First-principles data

We ran strained cells' levels (r2SCAN, without spin-orbit coupling) on PbCu₂O₂ (No. 15) (temperature: 600, bands: hse06, carriers: holes, doping: 19) and found that its valence-band deformation potential is 1.3 eV.
When Ba₃AlN₃ (No. 14) (temperature: 900, bands: hse06, carriers: holes, doping: 19) is calculated with strained cells' levels (r2SCAN, without spin-orbit coupling), the valence-band deformation potential is 1.8 eV.
We ran strained cells' levels (r2SCAN, without spin-orbit coupling) on SrCdO₂ (No. 166) (temperature: 600, bands: hse06, carriers: holes, doping: 21) and found that its valence-band deformation potential is 0.9 eV.
When CuAgP₄ (No. 14) (temperature: 600, bands: hse06, carriers: holes, doping: 19) is calculated with strained cells' levels (r2SCAN, without spin-orbit coupling), the valence-band deformation potential is 2.1 eV.
When spinel CdIn₂Se₄ (temperature: 600, bands: hse06, carriers: holes, doping: 19) is calculated with strained cells' levels (r2SCAN, without spin-orbit coupling), the valence-band deformation potential is 1.0 eV.
When BaCeAs₂ (No. 166) (temperature: 600, bands: hse06, carriers: holes, doping: 19) is calculated with strained cells' levels (r2SCAN, without spin-orbit coupling), the valence-band deformation potential is 1.7 eV.
We ran strained cells' levels (r2SCAN, without spin-orbit coupling) on Mg₂HgTe₃ (No. 144) (temperature: 900, bands: hse06, carriers: holes, doping: 19) and found that its valence-band deformation potential is 1.5 eV.
When CdHfN₂ (No. 166) (temperature: 600, bands: hse06, carriers: holes, doping: 19) is calculated with strained cells' levels (r2SCAN, without spin-orbit coupling), the valence-band deformation potential is 2.2 eV.
We ran strained cells' levels (r2SCAN, without spin-orbit coupling) on PdSiSe (No. 29) (temperature: 900, bands: hse06, carriers: holes, doping: 19) and found that its valence-band deformation potential is 1.9 eV.
When MgTe₈ (No. 5) (temperature: 600, bands: hse06, carriers: holes, doping: 19) is calculated with strained cells' levels (r2SCAN, without spin-orbit coupling), the valence-band deformation potential is 2.1 eV.
We ran strained cells' levels (r2SCAN, without spin-orbit coupling) on Rb2TlGaSn4 (Cc) (temperature: 600, bands: hse06, carriers: holes, doping: 19) and found that its valence-band deformation potential is 1.7 eV.
When Al₂BiAs (No. 122) is calculated with strained cells' levels (r2SCAN, without spin-orbit coupling), the valence-band deformation potential is 1.8 eV.
We ran strained cells' levels (r2SCAN, without spin-orbit coupling) on Cd₃Se₂S (No. 9) and found that its valence-band deformation potential is 1.7 eV.
We ran strained cells' levels (r2SCAN, without spin-orbit coupling) on HfSn₂O₄ (No. 135) (temperature: 900, bands: hse06, carriers: holes, doping: 19) and found that its valence-band deformation potential is 2.0 eV.
When Te₅S (No. 5) (temperature: 300, bands: hse06, carriers: holes, doping: 19) is calculated with strained cells' levels (r2SCAN, without spin-orbit coupling), the valence-band deformation potential is 2.8 eV.
When YSc₂Au₃Sb₄ (No. 122) (temperature: 600, bands: hse06, carriers: holes, doping: 19) is calculated with strained cells' levels (r2SCAN, without spin-orbit coupling), the valence-band deformation potential is 0.7 eV.